Within HSE06, a (010)-oriented surface of Rb2Cd2OSe2 (C2/m) (6.4 Å slab) is found to have a calculated VBM–CBM gap of 2.40 eV.

Within TM, a (100)-oriented surface of scandium cobalt silicide Sc2Co2Si (Immm) (3.8 Å slab) is found to have a calculated VBM–CBM gap of 0.00 eV.

In the lab, bulk YTaO4 (phase not stated) shows an optical gap of 5.0 eV (luminescence excitation spectrum). Within PBEsol, a (100)-oriented surface of yttrium tantalate (I4_1md) (10.4 Å slab) is found to have a calculated VBM–CBM gap of 2.76 eV.

A (010) film of Ir-Co compound IrCo (~8 Å slab cut parallel to the {0001} planes of the hexagonal parent structure) was studied in PBEsol, where its calculated VBM–CBM gap equals 0.00 eV.

Within TASK, Ag2CdSiSeTe3 (P1) is found to have a calculated VBM–CBM gap of 1.05 eV.

The (010) surface of Y2Se3 (C2/c) (6.0 Å film) was studied in mBEEF, where its calculated VBM–CBM gap equals 2.61 eV.

the Rh-Co compound Rh4Co5 (I4/mmm) was studied in MS1, where its calculated VBM–CBM gap equals 0.00 eV.

A (100)-oriented surface of sodium lithium telluride NaLiTe (P4/nmm) (9.0 Å slab) was studied in evGW0@r²SCAN, where its calculated VBM–CBM gap equals 4.23 eV.

Within HISS, a sheet of iron copper oxide FeCuO (P4/nmm) (1-layer slab) (remark: not the ground state) is found to have a calculated VBM–CBM gap of 0.00 eV.

A (11-20)-oriented surface of radium tungsten fluoride RaWF6 (R-3m) (3.8 Å slab) was studied in HSE06 (remark: doubtful), where its calculated VBM–CBM gap equals 1.31 eV.

Within HSE06, the titanium tin antimonide Ti6SnSb2 (P-62m) is found to have a calculated VBM–CBM gap of 0.00 eV.

When bulk Ag2GeTe3 (phase not stated) is measured, the band gap is 0.25 eV (electrical). Within HISS, a (110)-oriented surface of Ag2GeTe3 (Cmc2_1) (19.8 Å slab) is found to have a calculated VBM–CBM gap of 1.28 eV.